Computed values

## beta-BiFeO3 (Pnma), (001) surface, 10.7 Å film
DFT-LDA results
remark: not the ground state; doubtful: it includes the strain energy of another functional's geometry
surface energy per unit area: 1.29 J m-2

## (110) Ru5GeSi4 surface (P4/mmm, no. 123), film 8.3 angstroms in thickness
AM05 results
remark: doubtful: it includes the strain energy of another functional's geometry
surface energy per unit area: 2.02 J m-2

## (11-20) TaMoN2 surface (P-3m1, no. 164), film 4.3 angstroms in thickness
MACE-MPA-0 (machine-learned potential) results
surface energy per unit area: 2.22 J m-2

## AgBGeO4 (I-4), (100) surface, 9.7 Å film
r2SCAN meta-GGA results
surface energy per unit area: 1.31 J m-2

## (10-11) Ta2W surface (P-3m1, no. 164), film 9.2 angstroms in thickness
EAM (force field) results
surface energy per unit area: 2.65 J m-2

## (10-10) TaW6 surface (R-3, no. 148), film 10.3 angstroms in thickness
r²SCAN+D3(BJ) results
remark: doubtful: it includes the strain energy of another functional's geometry
surface energy per unit area: 4.19 J m-2

## YScAgCu (P4mm), (110) surface, 9.5 Å film
DFT (PBEsol) results
surface energy per unit area: 1.19 J m-2

## (100) Cu5Al2Si surface (I4/mmm, no. 139), film 3.8 angstroms in thickness
MACE-MPA-0 (machine-learned potential) results
surface energy per unit area: 1.18 J m-2

## (001) PtBiSb surface (P213, no. 198), film 6.6 angstroms in thickness
DFT-LDA results
remark: doubtful: it includes the strain energy of another functional's geometry
surface energy per unit area: 0.93 J m-2

## (100) K2CdGeSe4 surface (I-42m, no. 121), film 11.9 angstroms in thickness
mBEEF results
remark: doubtful: it includes the strain energy of another functional's geometry
surface energy per unit area: 0.22 J m-2

## Sc3CoZn2 (P4/mmm), (110) surface, 6.8 Å film
SevenNet-0 (machine-learned potential) results
surface energy per unit area: 1.20 J m-2

## (110) GaAlSb2 surface (I-42d, no. 122), film 17.4 angstroms in thickness
DFT (PBEsol) results
surface energy per unit area: 0.61 J m-2

## BaCaPt (P4/nmm), (100) surface, 11.8 Å film
HSE03 results
remark: doubtful: it includes the strain energy of another functional's geometry
surface energy per unit area: 0.40 J m-2

## (10-10) Mg4AuZn3 surface (R-3m, no. 166), film 6.6 angstroms in thickness
r²SCAN+SOC results
remark: doubtful: it includes the strain energy of another functional's geometry
surface energy per unit area: 0.97 J m-2

## (110) Ru2NiGeSi2 surface (P4/mmm, no. 123), film 6.3 angstroms in thickness
r2SCAN meta-GGA results
surface energy per unit area: 1.13 J m-2

## (100) LaSnSe surface (P4/nmm, no. 129), film 12.5 angstroms in thickness
DFT (PBEsol) results
surface energy per unit area: 0.95 J m-2